Simulation summary

At the optB88-vdW level, a Pb_Bi center (9-fold site) in Bi4Ba10O3 in I4/mmm, No. 139 (1-in-8 replacement) (remark: doubtful: it includes the strain energy of another functional's geometry) shows a ΔE_sub of 0.7 eV. According to PET-OMat-S (machine-learned potential), the (100) surface of AlNiRuNb in I-4m2, No. 119 (film thickness 8.0 Å) has a surface energy per unit area of 2.1 J m⁻². At the r2SCAN+SOC level, Ta9Re2Si16 in P1 (close pair) shows a D(E) averaged from about 0.4 eV below to about 0.4 eV above E_F of 0.319 states/eV per atom. According to DFT (r2SCAN), a neutral N interstitial in Sc2InN3 in Pmmm (24-atom cell) has a total spin magnetic moment of the cell of 1 μ_B and a maximum atom-resolved spin moment of 0.193 μ_B. At the HISS level, a (001)-oriented film of ordered ScTa0.5Nb0.5Ge (~15 Å thick, outermost Sc replaced by Zr) shows a calculated energy band gap of 0.0 eV. At the PBEsol+D3(BJ) level, an As_Sn center (8-fold site) in Sn3Sr5 in Fmmm, No. 69 (1-in-12 replacement) shows a calculated E_gap (HOMO-LUMO) of 0.000 eV. According to hybrid DFT (HSE06), the (001) surface of Ba3CaMg in Cmcm (12.5 Å film) (remark: doubtful: it includes the strain energy of another functional's geometry) has a surface energy per unit area of 0.3 J m⁻². According to DFT (r2SCAN), an Os_Fe center in Ga3Fe in P42/mnm, No. 136 (1-in-8 replacement) has a unit-cell edge length a of 6.225 Å, a unit cell dimension c of 6.540 Å, an average distance from the impurity site to the 9 nearest atoms of 2.529 Å and a ΔV_atom/V_atom of 1.979 %. At the DFT (r2SCAN) level, a neutral Ru vacancy in CaRuFeSi2 in I-4m2 (25-atom cell) (remark: doubtful: the cells may be in different spin or electronic states, so their differences needn't come from the stated change) shows a D(E) averaged from about 0.4 eV below to about 0.4 eV above E_F of 0.583 states/eV per atom. At the vdW-DF2 level, a Li_Sc center in Sc2C in P-3m1, No. 164 (1-in-18 replacement) shows a D(E) averaged from about 0.4 eV below to about 0.4 eV above E_F of 0.801 states/eV per atom. According to DFT (PBEsol), an As_S center (next to 3 Cd and 1 Mg) in HgCd3Mg2S6 in Cm, No. 8 (1-in-18 replacement) has a calculated largest E_g near the Fermi energy of 0.750 eV and a calculated E_gap (HOMO-LUMO) of 0.000 eV. At the DFT (r2SCAN) level, ordered Hf0.5Ti1.5CN in P4mm, No. 99 shows a D(E) averaged from about 0.4 eV below to about 0.4 eV above E_F of 0.274 states/eV per atom. According to r2SCAN+D3(BJ), Al2Au2Y in I4/mmm, No. 139 has a calculated energy band gap of 0.0 eV. According to DFT (PBEsol), the (001) surface of ZrS2 in Fd-3m (7.7 Å film) has a surface energy per unit area of 0.6 J m⁻². At the DFT (PBEsol) level, the (110) surface of Ni2ScSb in Fm-3m, No. 225 (film thickness 8.7 Å) (remark: doubtful) shows a D(E) averaged from about 0.2 eV below to about 0.2 eV above E_F of 0.536 states/eV per atom. According to DFT (PBEsol), a Cd_Sn center in SnZnCa in F-43m, No. 216 (1-in-8 replacement) has a D(E) averaged from about 0.4 eV below to about 0.4 eV above E_F of 0.243 states/eV per atom. At the HSE12s level, the (11-20) surface of KAsSeO6 in P312 (9.7 Å film) shows a calculated minimum direct band gap of 4.601 eV. At the HSE12 level, the (11-20) surface of GaMnMoC in P-3m1, No. 164 (film thickness 5.9 Å) shows a work function φ of 4.0 eV. According to DFT (PBEsol), the (101) surface of Nb5W4Mo in P4/mmm (6.3 Å film) has a surface energy per unit area of 3.6 J m⁻². At the DFT (PBEsol) level, Zn2HgSSe2 in I-4m2, No. 119 shows an elastic constant C13 of 55.48 GPa, an elastic constant C33 of 85.49 GPa, an elastic constant C44 of 31.67 GPa, a Poisson's ratio (Voigt–Reuss–Hill average) of 0.339, a longitudinal sound speed in the polycrystalline material of 3.921 km/s and a speed of sound (shear waves, polycrystal) of 1.935 km/s. According to DFT (r2SCAN), a Sb_Ge center in Fe13Ge3 in Pm-3m, No. 221 (1-in-6 replacement) has a unit-cell edge length a of 5.803 Å, an average distance from the impurity site to the 8 nearest atoms of 2.593 Å and a ΔV_atom/V_atom of 1.796 %. At the N12 level, a neutral Ge-on-Ga antisite (site 3 of 3) in Sr2Zn3Ga4Ge in P-4m2 (30-atom cell) shows a D(E) averaged from about 0.4 eV below to about 0.4 eV above E_F of 0.320 states/eV per atom. According to hybrid DFT (HSE06), ordered Hf1.5Ti0.5CrSi2 in Amm2, No. 38 has a calculated energy band gap of 0.0 eV. At the DFT (PBEsol) level, the (110) surface of Heusler Co2MnGa in Fm-3m (8.0 Å film) shows a work function φ of 4.8 eV.